Calculated properties

At the r2SCAN+U shifted to the HSE06 gap level, monoclinic K2Co3V2O8(OH)2 [C2/m] shows a threshold energy for direct absorption of 1 per micrometer of 3.95 eV, a computed absorption edge offset above E_g of 0.08 eV, a threshold energy for direct absorption of 10 per micrometer of 4.09 eV, a direct absorption coefficient at 589 nm of 0.00 per μm and an ideal solar cell efficiency for a 0.5 μm thick absorber with direct absorption only of 0.0 %. According to r2SCAN+U shifted to the HSE06 gap, triclinic K2InVF6 [P-1] has a threshold energy for direct absorption of 1 per micrometer of 4.27 eV, a computed absorption edge offset above E_g of 0.80 eV, a threshold energy for direct absorption of 10 per micrometer of 4.46 eV, a direct absorption coefficient at 589 nm of 0.00 per μm and an ideal solar cell efficiency for a 0.5 μm thick absorber with direct absorption only of 0.3 %. At the r2SCAN shifted to the HSE06 gap level, orthorhombic Rb2Si3B2O10 [Fdd2] shows a threshold energy for direct absorption of 1 per micrometer of 8.13 eV, a computed absorption edge offset above E_g of 0.82 eV, a threshold energy for direct absorption of 10 per micrometer of 9.00 eV, a direct absorption coefficient at 589 nm of 0.00 per μm and an ideal solar cell efficiency for a 0.5 μm thick absorber with direct absorption only of 0.0 %. According to r2SCAN+rVV10 shifted to the HSE06 gap, C14H14O2Se [P-1] has a threshold energy for direct absorption of 1 per micrometer of 3.60 eV, a computed absorption edge offset above E_g of 0.06 eV, a threshold energy for direct absorption of 10 per micrometer of 3.73 eV, a direct absorption coefficient at 589 nm of 0.00 per μm and an ideal solar cell efficiency for a 0.5 μm thick absorber with direct absorption only of 0.9 %. According to r2SCAN+rVV10 shifted to the HSE06 gap, monoclinic C13H13ClN2O3 [P2_1] has a threshold energy for direct absorption of 1 per micrometer of 3.74 eV, a computed absorption edge offset above E_g of 0.09 eV, a threshold energy for direct absorption of 10 per micrometer of 4.03 eV, a direct absorption coefficient at 589 nm of 0.00 per μm and an ideal solar cell efficiency for a 0.5 μm thick absorber with direct absorption only of 0.4 %. According to r2SCAN+U shifted to the HSE06 gap, monoclinic MnP4O12 [P2_1/c] has a threshold energy for direct absorption of 1 per micrometer of 2.91 eV, a computed absorption edge offset above E_g of 0.20 eV, a threshold energy for direct absorption of 10 per micrometer of 3.85 eV, a direct absorption coefficient at 589 nm of 0.00 per μm and an ideal solar cell efficiency for a 0.5 μm thick absorber with direct absorption only of 5.7 %. At the r2SCAN shifted to the HSE06 gap level, blödite-type Na2Cd(SO4)2·4H2O shows a threshold energy for direct absorption of 1 per micrometer of 7.08 eV, a computed absorption edge offset above E_g of 0.76 eV, a threshold energy for direct absorption of 10 per micrometer of 8.47 eV, a direct absorption coefficient at 589 nm of 0.00 per μm and an ideal solar cell efficiency for a 0.5 μm thick absorber with direct absorption only of 0.0 %. According to r2SCAN shifted to the HSE06 gap, HoYO2Te [P21/m] (remark: 4f levels left out) has a threshold energy for direct absorption of 1 per micrometer of 3.44 eV, a computed absorption edge offset above E_g of 0.81 eV, a threshold energy for direct absorption of 10 per micrometer of 4.01 eV, a direct absorption coefficient at 589 nm of 0.00 per μm and an ideal solar cell efficiency for a 0.5 μm thick absorber with direct absorption only of 1.4 %.